Relaxed structures from a DFT study of an O vacancy near the interface of GeO2 on Ge(111)

They can include metastable forms and reference structures, such as a clean host or a free molecule. Learned potentials proposed many of the starting structures, and made any amorphous part.

A periodic cell (Ge119H4O63, charge +2), relaxed in r2SCAN:
186
Lattice="12.0419 0 0 -2.007 10.4286 0 0.332 0.7601 27.855" pbc="T T T"
Ge 4.224 0.223 0.792
Ge 6.206 3.716 0.84
Ge 2.107 3.643 0.94
Ge 4.117 7.243 0.857
Ge 11.923 0.322 0.95
Ge -0.007 7.178 0.951
Ge 10.107 3.785 1.119
Ge 8.15 0.256 1.153
Ge 8.193 7.313 1.188
Ge 0.033 9.576 1.458
Ge 4.168 2.541 1.626
Ge 2.099 6.041 1.576
Ge 6.114 6.066 1.605
Ge 0.073 2.591 1.811
Ge 4.104 9.482 1.794
Ge 8.114 2.588 1.852
Ge 10.114 6.059 1.963
Ge 8.094 9.557 2.039
Ge 0.084 9.519 4.033
Ge 4.138 2.524 4.12
Ge 2.093 6.012 4.074
Ge 6.115 6.015 4.103
Ge 4.111 9.49 4.238
Ge 0.096 2.544 4.257
Ge 8.109 2.567 4.294
Ge 10.13 6.011 4.369
Ge 8.121 9.507 4.429
Ge 4.097 4.857 4.921
Ge 2.062 8.323 4.949
Ge 2.118 1.366 4.977
Ge 6.101 1.376 5.049
Ge 0.132 4.86 5.043
Ge 10.116 1.417 5.118
Ge 8.067 4.886 5.077
Ge 6.084 8.286 5.066
Ge 10.168 8.351 5.079
Ge 4.098 4.836 7.394
Ge 2.08 8.296 7.444
Ge 2.115 1.335 7.461
Ge 6.105 1.361 7.501
Ge 0.126 4.825 7.487
Ge 8.071 4.862 7.526
Ge 6.09 8.279 7.52
Ge 10.144 8.308 7.539
Ge 10.11 1.382 7.559
Ge 2.132 3.657 8.272
Ge 6.052 3.683 8.303
Ge 10.108 3.728 8.27
Ge 0.098 7.122 8.321
Ge 4.066 7.119 8.305
Ge 2.103 10.604 8.294
Ge 6.086 10.597 8.319
Ge 10.118 10.631 8.309
Ge 8.104 7.162 8.376
Ge 2.158 3.629 10.739
Ge 10.095 3.717 10.705
Ge 6.043 3.659 10.761
Ge 0.094 7.087 10.775
Ge 4.09 7.092 10.789
Ge 2.128 10.574 10.757
Ge 6.082 10.57 10.779
Ge 10.112 10.6 10.763
Ge 8.08 7.145 10.868
Ge 0.073 2.545 11.394
Ge 8.081 2.504 11.415
Ge 0.102 9.42 11.489
Ge 2.085 5.918 11.627
Ge 4.1 2.422 11.678
Ge 6.059 5.939 11.692
Ge 10.114 5.989 11.655
Ge 4.082 9.382 11.66
Ge 8.095 9.476 11.673
Ge 0.071 2.49 13.805
Ge 8.079 2.514 13.807
Ge 0.113 9.355 13.903
Ge 2.092 5.882 14.137
Ge 4.098 2.348 14.195
Ge 6.064 5.883 14.196
Ge 10.045 5.984 14.169
Ge 4.1 9.318 14.161
Ge 8.096 9.472 14.171
Ge 1.936 1.218 14.672
Ge 10.077 1.467 14.65
Ge 0.022 4.736 14.745
Ge 6.244 1.233 14.782
Ge 8.079 4.704 14.844
Ge 2.012 8.196 14.909
Ge 10.163 8.36 14.865
Ge 4.033 4.641 14.99
Ge 6.14 8.206 14.973
O 1.154 1.136 16.301
O 10.109 2.245 16.299
O 7.055 1.05 16.379
H 8.195 4.525 16.354
O 10.484 8.653 16.625
O 3.873 4.14 16.727
O 1.575 8.133 16.686
O 6.414 8.176 16.761
Ge -1.285 10.217 17.335
O 4.004 6.979 17.402
Ge -0.134 4.719 17.547
O 6.351 5.486 17.805
Ge 10.28 1.661 17.91
Ge 5.683 7.101 17.921
Ge 2.408 7.354 17.994
Ge 7.079 1.273 18.086
O 1.737 5.575 18.107
O 9.25 10.672 18.134
Ge 3.084 4.3 18.246
O 10.953 5.888 18.423
O 6.264 2.769 18.486
O 0.035 10.197 18.483
O 2.398 2.744 18.621
O 8.735 1.409 18.663
O 11.352 2.986 18.652
O 4.268 10.299 18.745
Ge 6.912 4.312 18.983
O 8.66 4.398 18.967
O 8.613 7.25 19.362
Ge 2.45 1.169 19.451
Ge 9.569 5.8 19.521
O 2.387 8.291 19.463
O 3.957 5.004 19.557
O 5.822 7.671 19.555
Ge 3.111 9.838 19.972
O 3.977 0.744 20.155
O 7.549 9.695 20.315
Ge -0.132 2.599 20.376
Ge 7.36 7.975 20.362
O 1.101 1.391 20.543
O 6.417 4.511 20.65
O 0.431 4.141 20.915
O 10.418 1.966 20.985
Ge 4.732 4.694 21.101
O 10.071 5.596 21.16
O 3.942 9.661 21.476
Ge 7.862 10.831 21.597
O 0.573 6.802 21.666
O 4.016 3.331 21.905
Ge -0.406 5.357 21.919
O 7.339 7.215 21.931
O 4.622 6.139 22.041
O 8.388 0.664 22.462
O 0.402 9.605 22.514
O 9.184 10.129 22.495
Ge 0.918 7.971 22.917
Ge 5.976 6.794 22.95
Ge 3.916 9.14 23.152
O 2.118 1.89 23.321
H 11.46 4.891 23.34
O 2.603 8 23.333
H 8.56 0.91 23.385
Ge 3.4 3.06 23.526
O 5.359 8.275 23.627
Ge 0.085 10.665 23.891
O 6.434 5.529 24.088
O 2.75 4.543 24.181
Ge 9.137 9.892 24.217
O -0.069 7.516 24.288
O 3.959 10.495 24.254
O 8.704 8.238 24.5
O 4.618 2.504 24.658
O -1.334 10.308 24.805
O 7.977 11.014 24.873
O 1.294 10.399 25.126
Ge 4.796 0.86 25.283
O 9.935 3.176 25.744
Ge 2.932 5.134 25.822
Ge 6.202 5.55 25.837
O 9.237 5.873 25.835
Ge 0.418 6.821 25.808
O -0.15 5.169 25.862
O 2.149 6.688 25.951
Ge 8.502 7.436 26.028
Ge 10.113 1.54 26.338
O 4.533 5.592 26.291
O 6.806 7.117 26.338
Ge 10.331 4.685 26.553
O 6.87 4.325 26.904
O 5.213 0.914 26.958
O 2.365 4.011 27.028
O 11.667 1.348 27.125
O -0.17 7.837 27.077
O 8.714 1.01 27.235
H 4.431 8.172 27.198
O 8.964 8.478 27.333

A periodic cell (Ge119H4O63), relaxed in r2SCAN:
186
Lattice="12.0419 0 0 -2.007 10.4286 0 0.332 0.7601 27.855" pbc="T T T"
Ge 4.236 0.223 0.784
Ge 6.216 3.692 0.808
Ge 4.137 7.23 0.861
Ge 11.953 0.308 0.977
Ge 2.121 3.629 0.953
Ge 0.013 7.165 0.959
Ge 10.126 3.766 1.13
Ge 8.174 0.245 1.17
Ge 8.203 7.286 1.19
Ge 0.06 9.567 1.478
Ge 4.185 2.534 1.636
Ge 2.118 6.032 1.589
Ge 6.127 6.039 1.61
Ge 0.093 2.584 1.833
Ge 4.119 9.479 1.789
Ge 8.123 2.583 1.854
Ge 10.134 6.047 1.973
Ge 8.118 9.537 2.045
Ge 4.165 2.541 4.129
Ge 2.118 6.029 4.09
Ge 6.14 6.022 4.114
Ge 0.111 9.537 4.057
Ge 4.134 9.508 4.237
Ge 0.125 2.566 4.269
Ge 8.131 2.588 4.293
Ge 10.156 6.029 4.384
Ge 8.149 9.518 4.434
Ge 4.121 4.87 4.941
Ge 2.145 1.393 4.998
Ge 2.09 8.345 4.969
Ge 6.129 1.397 5.056
Ge 10.144 1.439 5.108
Ge 0.159 4.88 5.069
Ge 8.094 4.902 5.101
Ge 6.109 8.304 5.069
Ge 10.195 8.372 5.104
Ge 4.126 4.865 7.414
Ge 2.145 1.391 7.481
Ge 6.145 1.406 7.506
Ge 10.152 1.432 7.538
Ge 0.161 4.866 7.514
Ge 2.112 8.341 7.463
Ge 6.122 8.315 7.524
Ge 8.108 4.896 7.553
Ge 10.175 8.356 7.566
Ge 4.144 0.235 8.297
Ge 0.112 0.261 8.327
Ge 2.164 3.707 8.336
Ge 6.085 3.723 8.336
Ge 10.148 3.762 8.307
Ge 0.132 7.168 8.343
Ge 4.102 7.15 8.31
Ge 6.142 10.65 8.3
Ge 8.129 7.203 8.397
Ge 10.148 3.769 10.744
Ge 6.163 10.65 10.748
Ge 2.168 10.667 10.75
Ge 2.188 3.716 10.818
Ge 6.076 3.717 10.8
Ge 4.122 7.133 10.784
Ge 0.131 7.152 10.789
Ge 10.149 10.697 10.778
Ge 8.116 7.191 10.886
Ge 0.137 9.504 11.447
Ge 0.118 2.62 11.524
Ge 8.12 2.569 11.454
Ge 4.159 9.458 11.528
Ge 2.121 6.026 11.711
Ge 6.083 5.997 11.74
Ge 10.148 6.051 11.672
Ge 8.15 9.529 11.677
Ge 4.134 2.495 11.753
Ge 0.143 9.468 13.839
Ge 8.138 2.595 13.855
Ge 0.137 2.651 13.951
Ge 4.216 9.428 13.962
Ge 10.129 6.015 14.149
Ge 2.073 6.056 14.219
Ge 8.173 9.535 14.173
Ge 4.133 2.419 14.299
Ge 6.05 5.918 14.264
Ge 1.964 1.273 14.745
Ge 10.142 1.528 14.67
Ge 6.304 1.274 14.776
Ge 8.128 4.805 14.849
Ge 10.245 8.375 14.8
Ge 2.141 8.478 14.797
Ge 6.182 8.284 14.918
Ge 0.066 4.875 15.021
Ge 3.941 4.724 15.115
O 7.023 0.743 16.343
O 10.029 2.173 16.345
O 1.256 1.053 16.387
H 8.286 4.603 16.353
O -1.352 8.552 16.541
O 2.122 9.071 16.512
O 6.379 8.292 16.713
O 3.572 4.304 16.814
Ge -1.248 10.095 17.345
O 3.92 7.124 17.352
Ge 0.366 5.194 17.518
O 6.237 5.578 17.638
O 1.116 6.793 17.564
Ge 5.592 7.201 17.826
Ge 2.409 7.907 17.795
Ge 10.291 1.492 17.912
O 9.146 10.401 17.886
Ge 7.109 1.268 17.991
O 6.332 2.832 17.997
Ge 2.535 4.076 18.233
O 10.885 5.615 18.313
O 2.804 2.372 18.585
O -0.086 10.016 18.65
O 8.725 1.284 18.659
O 11.335 2.642 18.752
Ge 6.748 4.336 18.761
O 4.232 10.501 18.892
O 8.478 4.365 18.983
O 8.635 7.178 19.296
Ge 9.553 5.68 19.419
O 2.456 8.459 19.443
O 5.821 7.684 19.483
Ge 2.409 0.999 19.58
O 3.308 4.999 19.554
Ge 3.138 9.928 20.103
O 6.01 4.375 20.341
Ge 7.372 7.874 20.294
Ge 11.806 2.457 20.442
O 7.626 9.592 20.36
O 3.851 0.61 20.475
O 1.076 1.337 20.655
Ge 4.369 4.658 20.887
O 0.348 4.015 20.958
O 10.021 5.531 21.086
O 10.37 1.881 21.241
O 4.03 9.64 21.558
O 0.527 6.714 21.669
Ge 7.865 10.688 21.686
O 3.827 3.286 21.835
O 7.256 7.039 21.834
Ge -0.486 5.274 21.884
O 4.496 6.043 21.938
O 0.322 9.526 22.543
O 9.23 10.008 22.55
O 6.395 10.807 22.606
Ge 5.88 6.622 22.837
Ge 0.878 7.896 22.898
Ge 3.933 9.04 23.191
H 11.329 4.875 23.319
O 2.563 7.955 23.31
O 2.045 1.822 23.421
H 8.589 0.678 23.509
Ge 3.349 2.986 23.478
O 5.313 8.067 23.635
Ge 0.066 10.581 23.928
O 6.353 5.395 24.029
O 2.741 4.464 24.197
O -0.078 7.453 24.301
Ge 9.168 9.793 24.264
O 4.008 10.329 24.38
O 4.64 2.395 24.517
O 8.711 8.141 24.506
O -1.318 10.201 24.895
O 8.008 10.919 24.927
O 1.314 10.317 25.128
Ge 4.803 0.799 25.259
O 9.979 3.122 25.746
Ge 2.921 5.07 25.822
Ge 6.174 5.468 25.778
Ge 0.433 6.787 25.817
O -0.126 5.132 25.899
O 9.24 5.793 25.851
O 2.164 6.639 25.955
Ge 8.486 7.347 26.028
O 4.526 5.505 26.305
O 6.787 7.026 26.297
Ge 10.15 1.491 26.355
Ge 10.356 4.63 26.567
O 5.183 0.978 26.939
O 6.864 4.269 26.875
O 11.702 1.33 27.15
O 2.353 3.968 27.05
O -0.143 7.816 27.085
H 4.451 8.148 27.199
O 8.74 0.994 27.253
O 8.941 8.412 27.32

A periodic cell (Ge119H4O63, charge +2), relaxed in HSE06:
186
Lattice="12.0419 0 0 -2.007 10.4286 0 0.332 0.7601 27.855" pbc="T T T"
Ge 4.215 0.22 0.806
Ge 6.2 3.714 0.844
Ge 4.114 7.237 0.868
Ge 11.916 0.319 0.957
Ge 2.104 3.642 0.951
Ge -0.006 7.178 0.966
Ge 10.101 3.783 1.121
Ge 8.145 0.255 1.16
Ge 8.19 7.304 1.199
Ge 0.027 9.577 1.471
Ge 4.165 2.538 1.636
Ge 2.097 6.039 1.593
Ge 6.111 6.061 1.617
Ge 0.067 2.59 1.816
Ge 4.101 9.479 1.799
Ge 8.109 2.587 1.859
Ge 10.114 6.054 1.972
Ge 8.088 9.553 2.045
Ge 0.08 9.516 4.039
Ge 4.135 2.521 4.127
Ge 2.091 6.009 4.085
Ge 6.113 6.01 4.11
Ge 4.108 9.486 4.242
Ge 0.093 2.539 4.26
Ge 8.106 2.565 4.299
Ge 10.129 6.007 4.377
Ge 8.118 9.502 4.435
Ge 4.096 4.853 4.926
Ge 2.116 1.363 4.98
Ge 6.098 1.373 5.05
Ge 0.13 4.854 5.048
Ge 2.058 8.321 4.952
Ge 10.113 1.414 5.119
Ge 8.065 4.883 5.081
Ge 6.081 8.283 5.067
Ge 10.167 8.349 5.08
Ge 4.097 4.832 7.395
Ge 2.077 8.292 7.443
Ge 2.113 1.33 7.46
Ge 6.104 1.356 7.5
Ge 0.125 4.818 7.489
Ge 8.069 4.857 7.526
Ge 6.088 8.273 7.519
Ge 10.143 8.303 7.537
Ge 10.108 1.377 7.558
Ge 2.133 3.651 8.271
Ge 6.051 3.678 8.301
Ge 10.106 3.723 8.269
Ge 0.097 7.116 8.316
Ge 4.064 7.114 8.301
Ge 2.102 10.599 8.291
Ge 6.085 10.592 8.315
Ge 10.117 10.626 8.306
Ge 8.103 7.157 8.371
Ge 2.16 3.622 10.734
Ge 10.092 3.71 10.702
Ge 6.042 3.652 10.756
Ge 0.094 7.079 10.768
Ge 4.089 7.086 10.781
Ge 2.129 10.569 10.751
Ge 6.082 10.564 10.773
Ge 10.112 10.592 10.757
Ge 8.08 7.139 10.859
Ge 0.074 2.54 11.383
Ge 8.078 2.497 11.411
Ge 0.103 9.412 11.477
Ge 2.084 5.911 11.62
Ge 10.113 5.984 11.647
Ge 4.083 9.375 11.649
Ge 4.101 2.416 11.673
Ge 6.059 5.934 11.679
Ge 8.095 9.47 11.662
Ge 0.076 2.469 13.791
Ge 8.075 2.509 13.805
Ge 0.117 9.341 13.889
Ge 2.103 5.879 14.125
Ge 4.102 9.311 14.144
Ge 4.099 2.339 14.185
Ge 6.063 5.876 14.176
Ge 10.038 5.983 14.156
Ge 8.095 9.464 14.154
Ge 10.078 1.459 14.635
Ge 1.945 1.203 14.661
Ge 0.022 4.731 14.704
Ge 6.24 1.224 14.777
Ge 8.076 4.7 14.837
Ge 2.019 8.191 14.904
Ge 10.164 8.358 14.855
Ge 4.038 4.633 14.981
Ge 6.141 8.197 14.958
O 1.177 1.109 16.285
O 10.124 2.235 16.277
O 6.996 1.02 16.387
H 8.185 4.54 16.35
O 10.476 8.654 16.609
O 3.884 4.177 16.721
O 1.605 8.121 16.677
O 6.409 8.162 16.738
Ge -1.287 10.21 17.323
O 4.018 6.978 17.434
Ge -0.143 4.745 17.538
O 6.366 5.499 17.83
Ge 10.293 1.672 17.889
Ge 5.698 7.108 17.921
Ge 2.42 7.354 17.997
Ge 7.085 1.278 18.083
O 1.748 5.58 18.1
O 9.255 10.684 18.108
Ge 3.09 4.304 18.234
O 10.964 5.891 18.448
O 6.297 2.785 18.463
O 0.016 10.203 18.48
O 8.746 1.424 18.623
O 2.415 2.74 18.573
O 11.361 2.995 18.63
O 4.295 10.324 18.789
Ge 6.925 4.317 18.991
O 8.665 4.436 18.986
Ge 2.447 1.18 19.423
O 8.645 7.283 19.387
O 2.395 8.315 19.444
Ge 9.579 5.826 19.541
O 5.857 7.695 19.54
O 3.949 4.969 19.566
Ge 3.109 9.855 19.974
O 3.971 0.754 20.117
O 7.548 9.713 20.344
Ge -0.134 2.615 20.357
Ge 7.377 7.997 20.368
O 1.112 1.429 20.515
O 6.409 4.481 20.648
O 0.412 4.151 20.909
O 10.431 1.973 20.968
Ge 4.733 4.671 21.101
O 10.075 5.614 21.176
O 3.892 9.686 21.498
Ge 7.858 10.862 21.608
O 0.566 6.805 21.684
O 4.023 3.324 21.922
Ge -0.407 5.361 21.927
O 7.333 7.212 21.918
O 4.638 6.117 22.034
O 8.396 0.739 22.469
O 0.387 9.599 22.534
O 9.16 10.152 22.516
Ge 5.979 6.787 22.939
Ge 0.91 7.973 22.929
Ge 3.905 9.135 23.159
O 2.123 1.885 23.327
H 11.469 4.879 23.344
O 2.593 8.003 23.331
H 8.57 0.946 23.397
Ge 3.404 3.046 23.534
O 5.355 8.271 23.588
Ge 0.077 10.667 23.898
O 6.438 5.545 24.094
O 2.754 4.517 24.2
Ge 9.129 9.902 24.23
O -0.063 7.513 24.3
O 3.951 10.46 24.288
O 8.711 8.251 24.521
O 4.624 2.477 24.645
O -1.344 10.326 24.803
O 7.97 11.013 24.893
O 1.289 10.401 25.121
Ge 4.791 0.847 25.294
O 9.942 3.178 25.755
Ge 2.931 5.13 25.826
Ge 6.199 5.557 25.837
Ge 0.419 6.824 25.819
O -0.165 5.183 25.874
O 9.222 5.871 25.854
O 2.144 6.676 25.945
Ge 8.496 7.435 26.034
Ge 10.107 1.546 26.347
O 4.531 5.594 26.269
O 6.804 7.117 26.337
Ge 10.324 4.689 26.554
O 6.849 4.336 26.912
O 5.177 0.914 26.97
O 2.37 4.025 27.043
O 11.65 1.339 27.14
O -0.145 7.837 27.093
O 8.713 1.031 27.249
H 4.426 8.158 27.207
O 8.963 8.45 27.349

A periodic cell (Ge119H4O63, charge +2), relaxed in HSE06:
186
Lattice="12.0419 0 0 -2.007 10.4286 0 0.332 0.7601 27.855" pbc="T T T"
Ge 6.178 3.697 0.834
Ge 4.186 0.178 0.861
Ge 2.079 3.632 0.949
Ge 4.097 7.228 0.879
Ge 11.882 0.31 0.968
Ge -0.023 7.162 0.976
Ge 10.078 3.773 1.116
Ge 8.115 0.245 1.171
Ge 8.164 7.285 1.187
Ge -0.01 9.56 1.494
Ge 4.142 2.523 1.624
Ge 2.08 6.028 1.603
Ge 6.089 6.041 1.621
Ge 0.044 2.584 1.818
Ge 4.084 9.46 1.835
Ge 8.087 2.579 1.86
Ge 10.09 6.044 1.971
Ge 8.059 9.533 2.044
Ge 4.116 2.522 4.119
Ge 2.072 6.01 4.093
Ge 6.098 6.006 4.117
Ge 0.056 9.518 4.055
Ge 0.074 2.546 4.261
Ge 8.088 2.568 4.298
Ge 4.095 9.482 4.268
Ge 10.11 6.012 4.379
Ge 8.1 9.5 4.436
Ge 4.076 4.852 4.929
Ge 2.097 1.372 4.984
Ge 6.079 1.377 5.048
Ge 2.038 8.323 4.959
Ge 10.097 1.417 5.112
Ge 0.109 4.86 5.054
Ge 8.052 4.882 5.089
Ge 6.068 8.279 5.076
Ge 10.148 8.352 5.094
Ge 4.076 4.842 7.399
Ge 2.059 8.304 7.445
Ge 2.097 1.355 7.465
Ge 6.087 1.372 7.496
Ge 10.097 1.395 7.549
Ge 0.107 4.837 7.497
Ge 8.061 4.866 7.536
Ge 6.075 8.282 7.523
Ge 10.133 8.325 7.552
Ge 2.11 3.674 8.29
Ge 6.035 3.693 8.297
Ge 10.099 3.733 8.288
Ge 0.085 7.134 8.335
Ge 4.047 7.128 8.298
Ge 2.084 10.615 8.282
Ge 6.074 10.611 8.295
Ge 10.103 10.654 8.314
Ge 8.091 7.173 8.367
Ge 6.026 3.678 10.749
Ge 10.092 3.732 10.726
Ge 2.111 10.592 10.737
Ge 6.077 10.598 10.746
Ge 2.131 3.667 10.759
Ge 0.089 7.111 10.789
Ge 4.069 7.108 10.774
Ge 8.077 7.165 10.843
Ge 10.1 10.642 10.767
Ge 8.061 2.526 11.403
Ge 0.068 2.574 11.473
Ge 0.081 9.452 11.481
Ge 4.075 2.44 11.646
Ge 10.099 6.018 11.645
Ge 4.085 9.409 11.603
Ge 8.084 9.499 11.636
Ge 2.081 5.955 11.675
Ge 6.052 5.965 11.651
Ge 8.07 2.549 13.796
Ge 0.078 2.528 13.902
Ge 0.096 9.39 13.891
Ge 4.067 2.341 14.148
Ge 6.076 5.904 14.137
Ge 10.048 6.023 14.132
Ge 4.121 9.353 14.081
Ge 8.084 9.501 14.118
Ge 2.124 5.942 14.191
Ge 10.055 1.487 14.638
Ge 6.217 1.259 14.721
Ge 1.929 1.219 14.759
Ge 8.087 4.745 14.816
Ge 0.027 4.821 14.819
Ge 10.136 8.39 14.83
Ge 4.083 4.629 14.947
Ge 6.14 8.227 14.919
Ge 2.043 8.305 14.883
O 9.946 2.228 16.277
H 8.148 4.59 16.334
O 6.796 1.017 16.418
O 1.272 1.075 16.433
O 10.394 8.658 16.597
O 3.925 4.228 16.713
O 6.426 8.201 16.706
O 1.727 8.487 16.654
O 3.987 7.066 17.312
Ge 0.001 5.307 17.393
Ge -1.374 10.18 17.381
Ge 10.269 1.79 17.905
O 6.235 5.56 17.89
Ge 5.62 7.21 17.877
Ge 2.406 7.488 17.915
O 1.487 5.994 18.021
Ge 7.051 1.32 18.066
O 3.575 1.791 18.109
Ge 4.283 3.36 18.125
O 9.136 10.722 18.059
O 6.152 2.951 18.327
O 10.841 6.138 18.335
O 11.387 3.074 18.51
O 8.657 1.65 18.634
O -0.206 9.976 18.671
O 8.673 4.498 18.866
Ge 6.966 4.463 19.007
O 4.305 10.498 18.961
Ge 2.669 0.893 19.347
O 8.447 7.271 19.363
O 3.964 4.325 19.532
Ge 9.54 5.927 19.462
O 5.732 7.801 19.502
O 2.566 8.281 19.451
O 1.57 1.972 20.128
Ge 0.02 2.728 20.142
Ge 3.236 9.75 20.119
Ge 7.237 8.033 20.382
O 7.492 9.734 20.373
O 1.886 10.805 20.456
O 10.72 1.821 20.734
O 6.48 4.382 20.662
O 0.362 4.242 20.872
Ge 4.766 4.45 21.097
O 9.974 5.636 21.095
O 4.139 9.544 21.571
Ge 7.964 10.908 21.564
O 0.39 6.871 21.655
Ge -0.518 5.388 21.88
O 4.585 5.98 21.876
O 7.172 7.22 21.916
O 4.248 3.137 22.079
O 8.573 1.054 22.401
O 9.181 10.142 22.534
O 0.201 9.618 22.582
Ge 5.845 6.658 22.91
Ge 0.759 7.999 22.918
O 2.461 8.007 23.219
Ge 3.852 9.037 23.225
H 8.744 1.136 23.35
H 11.325 4.896 23.289
O 2.121 1.888 23.398
Ge 3.455 2.983 23.627
O 5.183 8.035 23.724
Ge 0.015 10.673 23.969
O 6.312 5.411 24.057
O 2.841 4.504 24.2
O -0.143 7.499 24.32
Ge 9.098 9.9 24.252
O 3.91 10.374 24.331
O 8.712 8.238 24.504
O 4.595 2.399 24.809
O -1.412 10.381 24.882
O 7.909 10.988 24.901
O 1.25 10.32 25.145
Ge 4.761 0.743 25.368
O 9.917 3.159 25.746
Ge 2.922 5.129 25.831
Ge 6.16 5.51 25.816
O 9.219 5.848 25.822
Ge 0.397 6.805 25.815
O -0.173 5.16 25.878
O 2.128 6.675 25.879
Ge 8.478 7.403 26.005
O 4.513 5.575 26.331
O 6.782 7.078 26.254
Ge 10.06 1.53 26.354
Ge 10.309 4.668 26.547
O 6.838 4.314 26.902
O 5.158 0.744 27.037
O 2.321 4.034 27.037
O -0.148 7.815 27.1
O 11.599 1.338 27.157
H 4.418 8.159 27.22
O 8.664 1.026 27.256
O 8.921 8.418 27.329

A periodic cell (Ge119H4O63, charge +1, net moment 1 μB), relaxed in HSE06:
186
Lattice="12.0419 0 0 -2.007 10.4286 0 0.332 0.7601 27.855" pbc="T T T"
Ge 4.224 0.216 0.807
Ge 6.206 3.703 0.835
Ge 4.121 7.23 0.866
Ge 11.935 0.305 0.973
Ge 2.115 3.634 0.952
Ge 0 7.165 0.963
Ge 10.118 3.764 1.128
Ge 8.156 0.245 1.166
Ge 8.197 7.29 1.218
Ge 0.042 9.565 1.477
Ge 4.174 2.533 1.643
Ge 2.104 6.031 1.593
Ge 6.115 6.048 1.619
Ge 0.084 2.578 1.827
Ge 4.108 9.473 1.798
Ge 8.116 2.579 1.857
Ge 10.125 6.039 1.978
Ge 8.1 9.544 2.052
Ge 0.09 9.517 4.043
Ge 4.143 2.524 4.131
Ge 2.097 6.011 4.086
Ge 6.117 6.009 4.111
Ge 4.113 9.49 4.238
Ge 0.104 2.541 4.267
Ge 8.113 2.568 4.294
Ge 10.138 6.006 4.381
Ge 8.126 9.504 4.439
Ge 4.1 4.855 4.932
Ge 2.126 1.365 4.987
Ge 6.107 1.376 5.05
Ge 2.067 8.325 4.955
Ge 10.12 1.418 5.117
Ge 0.139 4.856 5.055
Ge 8.071 4.884 5.083
Ge 6.086 8.287 5.061
Ge 10.176 8.35 5.083
Ge 4.098 4.841 7.4
Ge 2.083 8.305 7.443
Ge 2.12 1.344 7.465
Ge 6.113 1.371 7.498
Ge 0.13 4.83 7.494
Ge 8.073 4.867 7.527
Ge 6.09 8.288 7.508
Ge 10.15 8.317 7.537
Ge 10.116 1.391 7.551
Ge 2.135 3.663 8.285
Ge 6.055 3.69 8.306
Ge 10.11 3.733 8.272
Ge 0.104 7.131 8.317
Ge 4.072 7.128 8.296
Ge 2.112 10.615 8.289
Ge 6.094 10.607 8.31
Ge 10.123 10.641 8.306
Ge 8.101 7.175 8.358
Ge 2.149 3.647 10.748
Ge 10.098 3.73 10.7
Ge 2.139 10.597 10.746
Ge 6.042 3.672 10.761
Ge 0.098 7.1 10.763
Ge 4.089 7.104 10.77
Ge 8.08 7.16 10.836
Ge 6.095 10.589 10.767
Ge 10.119 10.625 10.752
Ge 8.082 2.521 11.416
Ge 0.068 2.56 11.423
Ge 0.112 9.439 11.456
Ge 2.093 5.943 11.628
Ge 10.103 6.014 11.621
Ge 4.097 9.395 11.628
Ge 8.108 9.488 11.649
Ge 4.094 2.443 11.678
Ge 6.06 5.958 11.672
Ge 8.079 2.536 13.812
Ge 0.062 2.575 13.83
Ge 0.125 9.385 13.861
Ge 2.064 5.914 14.117
Ge 10.06 5.997 14.095
Ge 4.119 9.344 14.116
Ge 8.122 9.497 14.137
Ge 4.076 2.37 14.193
Ge 6.056 5.899 14.171
Ge 10.085 1.487 14.64
Ge 1.907 1.24 14.651
Ge 6.223 1.256 14.75
Ge 8.089 4.745 14.809
Ge 0.006 4.806 14.843
Ge 10.185 8.353 14.801
Ge 2.036 8.238 14.874
Ge 6.166 8.23 14.931
Ge 4.01 4.676 14.975
O 1.165 1.091 16.282
O 10.04 2.166 16.311
H 8.206 4.587 16.323
O 6.916 0.988 16.377
O 10.588 8.601 16.543
O 3.858 4.217 16.719
O 1.678 8.249 16.655
O 6.484 8.19 16.707
Ge -1.305 10.164 17.284
O 4.074 7.093 17.396
Ge -0.032 4.74 17.573
O 6.367 5.538 17.829
Ge 10.22 1.515 17.895
Ge 5.744 7.166 17.899
O 9.142 10.48 17.94
Ge 2.473 7.445 17.968
Ge 7.022 1.276 18.066
O 1.819 5.714 18.082
Ge 3.058 4.346 18.232
O 10.921 5.925 18.299
O 6.292 2.819 18.418
O -0.06 10.226 18.504
O 8.667 1.299 18.636
O 2.396 2.776 18.598
O 11.192 2.733 18.753
O 4.189 10.361 18.787
Ge 6.927 4.339 18.971
O 8.663 4.449 18.977
O 8.624 7.308 19.314
Ge 2.368 1.211 19.438
Ge 9.593 5.865 19.438
O 5.875 7.76 19.52
O 2.373 8.345 19.453
O 3.953 4.982 19.56
Ge 3.035 9.894 19.995
O 3.885 0.774 20.154
Ge 7.402 8.02 20.345
Ge 11.787 2.544 20.42
O 7.597 9.737 20.376
O 1.054 1.416 20.562
O 6.41 4.468 20.635
O 0.315 4.121 20.856
Ge 4.735 4.664 21.083
O 10.087 5.74 21.087
O 10.398 1.983 21.285
O 3.837 9.732 21.517
O 0.621 6.754 21.693
Ge 7.838 10.81 21.719
O 4.027 3.32 21.915
Ge -0.442 5.36 21.871
O 7.344 7.213 21.89
O 4.649 6.102 22.032
O 0.401 9.562 22.535
O 9.16 10.047 22.556
O 6.346 10.99 22.579
Ge 5.997 6.781 22.914
Ge 0.937 7.937 22.926
Ge 3.919 9.135 23.156
O 2.142 1.855 23.328
H 11.372 4.89 23.285
O 2.614 7.994 23.349
H 8.512 0.782 23.506
Ge 3.414 3.027 23.521
O 5.366 8.258 23.573
Ge 0.101 10.636 23.894
O 6.468 5.55 24.084
O 2.751 4.488 24.2
O -0.047 7.496 24.299
Ge 9.169 9.841 24.269
O 3.983 10.434 24.321
O 4.642 2.462 24.628
O 8.764 8.187 24.554
O -1.309 10.303 24.824
O 7.999 10.944 24.932
O 1.315 10.382 25.118
Ge 4.81 0.839 25.292
O 9.969 3.14 25.757
Ge 2.936 5.11 25.819
Ge 6.205 5.543 25.822
Ge 0.424 6.804 25.816
O -0.157 5.163 25.869
O 9.213 5.817 25.897
O 2.147 6.653 25.952
Ge 8.509 7.391 26.066
O 4.535 5.592 26.241
Ge 10.131 1.511 26.359
O 6.812 7.093 26.354
Ge 10.346 4.649 26.564
O 6.834 4.312 26.9
O 5.183 0.93 26.971
O 2.388 4.008 27.044
O -0.145 7.814 27.091
O 11.675 1.321 27.154
H 4.433 8.15 27.205
O 8.727 1.017 27.256
O 8.973 8.426 27.366
